First-principles data

Crystal & Space group & Case & Functional & Remark & Result \\
\hline
SnSe & Pm-3m & - & HSE12 & - & average DOS within approximately ±0.2 eV of the Fermi level 0.337 states/eV per atom \\
Pd$_{2}$Se$_{3}$ & #166 & at 3 GPa & r²SCAN+rVV10 & - & average DOS within approximately ±0.2 eV of the Fermi level 0.505 states/eV per atom \\
RuRh2Al3 & P4/mmm & - & AM05 & doubtful & average DOS within approximately ±0.2 eV of the Fermi level 0.290 states/eV per atom \\
Zr$_{3}$MnAl$_{3}$Si$_{2}$ & #189 & - & HSE06 hybrid DFT & - & average DOS within approximately ±0.2 eV of the Fermi level 0.302 states/eV per atom; G$_{Hill}$ 95.93 GPa; E$_{VRH}$ 233.4 GPa; elastic constant C$_{11}$ 238.6 GPa; elastic constant C$_{12}$ 82.47 GPa; elastic constant C$_{13}$ 83.66 GPa \\
Hf2Rh2Zn & Immm & on the lattice of Hf2Co2Zn & vdW-DF-C09 & - & average DOS within approximately ±0.2 eV of the Fermi level 0.727 states/eV per atom \\
Cr$_{2}$Ga$_{2}$Se$_{5}$ & #164 & - & DFT-LDA & - & average DOS within approximately ±0.2 eV of the Fermi level 0.485 states/eV per atom; G$_{Hill}$ 21.48 GPa; E$_{VRH}$ 54.86 GPa; elastic constant C$_{11}$ 83.31 GPa; elastic constant C$_{12}$ 27.45 GPa; elastic constant C$_{13}$ 21.16 GPa \\
La$_{2}$YSbP & #26 & - & vdW-DF3-opt1 & - & average DOS within approximately ±0.2 eV of the Fermi level 0.956 states/eV per atom \\
K2ZrTaO6 & Fm-3m & +1.5% biaxial strain in the (001) plane & HSEsol & - & average DOS within approximately ±0.2 eV of the Fermi level 0.440 states/eV per atom; energy difference ΔE with respect to the unstrained lattice 7.936 meV per atom; average in-plane normal stress (+ tensile, − compressive) 6.085 GPa \\
CsLiHg$_{4}$Bi$_{2}$ & #156 & on the lattice of CsNa4LiBi2 & GGA-PBEsol & - & average DOS within approximately ±0.2 eV of the Fermi level 0.462 states/eV per atom \\
YAuPb & #194 & - & DFT-LDA & - & average DOS within approximately ±0.2 eV of the Fermi level 0.604 states/eV per atom \\
Ge$_{5}$MoRh$_{4}$ & #123 & - & GGA-PBEsol & - & average DOS within approximately ±0.2 eV of the Fermi level 0.661 states/eV per atom; G$_{Hill}$ 30.15 GPa; E$_{VRH}$ 86.16 GPa; elastic constant C$_{11}$ 235.9 GPa; elastic constant C$_{12}$ 222.0 GPa; elastic constant C$_{13}$ 142.8 GPa \\
TiCoPtAl & #216 & - & WC & - & average DOS within approximately ±0.2 eV of the Fermi level 0.745 states/eV per atom; ⟨v$_{F}$⟩ 2.176 10⁵ m/s; spin polarisation of the electronic states near the Fermi level -11.22 %; maximum spin magnetic moment on a single atom 1.308 Bohr magnetons \\
Ta4RuFe3 & P4/mmm & - & mBEEF & - & average DOS within approximately ±0.2 eV of the Fermi level 0.601 states/eV per atom; spin polarisation of the electronic states near the Fermi level 48.62 %; maximum spin magnetic moment on a single atom 1.830 Bohr magnetons \\
α-TiAu & - & - & GGA-PBEsol & - & average DOS within approximately ±0.2 eV of the Fermi level 0.523 states/eV per atom; ⟨v$_{F}$⟩ 4.242 10⁵ m/s \\
SrIr$_{2}$P$_{2}$ & #139 & +1.5% uniaxial strain along [110] & optB88-vdW & - & average DOS within approximately ±0.2 eV of the Fermi level 0.405 states/eV per atom \\
LaCuAl & #187 & on the lattice of LaPdAl & GGA-PBEsol & - & average DOS within approximately ±0.2 eV of the Fermi level 1.199 states/eV per atom; ⟨v$_{F}$⟩ 2.684 10⁵ m/s \\
V$_{5}$AlC$_{2}$ & #71 & - & GGA-PBEsol & - & average DOS within approximately ±0.2 eV of the Fermi level 0.559 states/eV per atom; G$_{Hill}$ 106.6 GPa; E$_{VRH}$ 276.2 GPa; Poisson's ratio (Hill) 0.296; longitudinal wave speed c$_{L}$ in a polycrystal 8.069 km s⁻¹; transverse acoustic velocity v$_{T}$ in polycrystalline form 4.345 km s⁻¹ \\
ScCu$_{5}$Sb & #123 & - & GGA-PBEsol & - & average DOS within approximately ±0.2 eV of the Fermi level 0.473 states/eV per atom \\
Sr$_{2}$RuFeO$_{6}$ & #12 & -0.5% uniaxial strain along [100] & GGA-PBEsol & - & average DOS within approximately ±0.2 eV of the Fermi level 0.482 states/eV per atom; spin polarisation of the electronic states near the Fermi level 26.45 %; maximum spin magnetic moment on a single atom 2.745 Bohr magnetons \\
YNi$_{2}$B$_{2}$ & #70 & - & v2-sregTM & - & average DOS within approximately ±0.2 eV of the Fermi level 0.546 states/eV per atom \\
GeSeTe & #71 & at 4.5 GPa & r²SCAN+D3(BJ) & - & average DOS within approximately ±0.2 eV of the Fermi level 0.210 states/eV per atom \\
cubic Laves phase NbCo$_{2}$ & - & +3% uniaxial strain along [001], other dimensions held & r2SCAN meta-GGA & - & average DOS within approximately ±0.2 eV of the Fermi level 1.541 states/eV per atom; energy difference ΔE with respect to the unstrained lattice 12.64 meV per atom; longitudinal stress in uniaxial tension (+) or compression (−) 10.74 GPa \\
Ti$_{3}$Ta$_{3}$Si$_{4}$ & #38 & - & GGA-PBEsol & - & average DOS within approximately ±0.2 eV of the Fermi level 0.344 states/eV per atom \\
Ta$_{4}$Pt$_{5}$Pd & #123 & - & HISS+SOC & - & average DOS within approximately ±0.2 eV of the Fermi level 0.451 states/eV per atom \\